Computed values

an O vacancy with added 2 H near the interface of amorphous SiO2 on amorphous InGaZnO4, 6.4 Å into the amorphous InGaZnO4 from interface 1 by HISS (remark: one site in one model; one charge is only metastable; the passivant doesn't stay bonded at the defect; includes a wider rearrangement of the stack; an unsure charge correction; its depth differs with its charge; the same calculation in HSE06 missed its lab check) -> transition level above valence band of amorphous InGaZnO4 (+4/+3) 4.93 eV
N substituting for O near the a-Al2O3/a-InGaZnO4 interface, 0.2 Å deep in a-InGaZnO4, measured from interface 1 by TASK (remark: one site in one model; a metastable level in HSE06; the glass itself may hold the carrier; includes a wider rearrangement of the stack; the same calculation in HSE06 missed its lab check) -> transition level above valence band of amorphous InGaZnO4 (+4/+3) 0.95 eV